DFT-r2SCAN gives YRuO₄ (P2₁/c) a volume of 12.0 Å³/atom. r2SCAN+U predicts that Y₃FeO₆ (R3̄) has an energy of formation of -3.38 eV/atom. r2SCAN+rVV10 gives a (010)-oriented NbTe₅ surface (Cmcm) a surface energy of 0.15 J/m2. r2SCAN+rVV10 predicts that Rb₄P₂Se₉ (C2/c) has a theoretical band gap of 1.76 eV. derived from AMSET without the carriers' screening of phonons (r2SCAN's bands fitted to HSE06's, with spin-orbit coupling), and from the phonons' Boltzmann equation (r2SCAN+rVV10) predicts that AgGa₂AsSe₂ (I4̄m2) has a peak figure of merit with electrons at 600 K for the lattice scaled from 300 K of 0.426. r2SCAN+rVV10, quasi-harmonic to first order predicts that Na2PtS2 (Cmc21) has a mean linear thermal expansion at 300 K by r2SCAN of 20.7 10⁻⁶/K, a mean Grüneisen parameter at 300 K by r2SCAN of 1.39, a thermal pressure coefficient at 300 K by r2SCAN of 2.68 MPa/K, a thermal expansion along a at 300 K by r2SCAN of 5.8 10⁻⁶/K, a thermal expansion along b at 300 K by r2SCAN of 29.4 10⁻⁶/K and a thermal expansion along c at 300 K by r2SCAN of 26.9 10⁻⁶/K. DFT-HSE06 predicts that CaSc₂O₄ (Cmce) (remark: or more) has a hole mass in HSE06, in the heaviest direction of 50 mₑ. perturbation theory (r2SCAN) gives Mo2SbAs3O12 (Pm) (temperature: 900, bands: hse06, carriers: electrons, doping: 19) an electronic permittivity, as AMSET was given it of 4.7. r2SCAN+U with the gap of HSE06, with independent particles predicts that Ba₃FeMoO₇ (I4mm) (gap: HSE06, wavelength: 288, period: 100, width: 30, height: 150) has a film's refractive index n at 288 nm of 2.72 and a film's extinction coefficient k at 288 nm of 0.89. DFT-r2SCAN predicts that Lu(SeO3)F (P-1) has an energy of formation of -2.54 eV/atom. DFT-r2SCAN predicts that CaSc₂Au₃ (P4/mmm) has a volume of 20.7 Å³/atom. r2SCAN, with independent particles predicts that FeB₂ (Pnma) (gap: own, wavelength: 365, period: 100, width: 30, height: 150) has a film's refractive index n at 365 nm of 3.48 and a film's extinction coefficient k at 365 nm of 2.55. HSE06+D3 predicts that CdGaPS (R3m) has a net moment of 0.00 μB/atom. Meep, on r2SCAN predicts that Rb2TiV2O8 (P4bm) (gap: own, wavelength: 2000, pitch: 900, height: 1000) has an efficiency of a flat lens's zone at 2000 nm of 23 %. r2SCAN+rVV10 gives Cd₂ZnS₃ (Cc) a lattice thermal conductivity in its best direction at 300 K by the Boltzmann equation in r2SCAN of 7.66 W/(m K). perturbation theory (r2SCAN) predicts that Lu₃CuGeSe₇ (P6₃) has an electronic permittivity, as AMSET was given it of 8.7.